Calculated properties

## Sc6Te2S (space group C2/m)
r2SCAN results
n(Sc 3d) per atom summed over filled states: 2.0
centroid of the occupied Sc 3d PDOS (EF = 0): -1.59 eV
n(Te 5s) per atom summed over filled states: 1.7
centroid of the occupied Te 5s PDOS (EF = 0): -12.86 eV
n(Te 5p) per atom summed over filled states: 4.5
centroid of the occupied Te 5p PDOS (EF = 0): -4.65 eV

## BaRhPuS3 (space group Cmcm)
r2SCAN results
g(EF): 0.26 per eV per atom

## Ca3F7 (space group C2/m)
r2SCAN results
average QTAIM charge of Ca: 1.70 e
average QTAIM charge of F: -0.73 e

## Fr2PdAs2 (space group Cmcm)
HSE06 results
calculated band gap: 1.34 eV

## Y3MgAl8 (space group R3m)
r2SCAN results
lightness in the CIE L*a*b* color space: 84
a* (CIELAB colour): -2
color parameter b*: 3
chroma in the CIE L*a*b* colour space: 4

## Cs2AgBiF6 (space group Fm-3m)
r2SCAN results
V/N: 20.5 Å^3/atom

## SrHfGe2O7 (space group C2)
r2SCAN results
n(Hf 5d) per atom summed over filled states: 1.7
barycentre of the filled part of the Hf 5d band referenced to the valence band edge Ev: -2.88 eV
n(Ge 4s) per atom summed over filled states: 0.5
barycentre of the filled part of the Ge 4s band referenced to the valence band edge Ev: -6.87 eV
n(Ge 4p) per atom summed over filled states: 1.0
barycentre of the filled part of the Ge 4p band referenced to the valence band edge Ev: -3.77 eV

## Y3Cu3Ga (space group C2/m)
r2SCAN results
Im ε_inter at ħω = 0.5 eV: 82
Im ε_inter at ħω = 0.75 eV: 61
Im ε_inter at ħω = 1 eV: 41
Im ε_inter at ħω = 1.25 eV: 28
Im ε_inter at ħω = 1.5 eV: 22
Im ε_inter at ħω = 2 eV: 13